First-principles data

Task: estimate the DFT (r2SCAN) result for Tb2Ir3Ge5 in Ibam, no. 72.
Answer: formation energy -0.80 eV/atom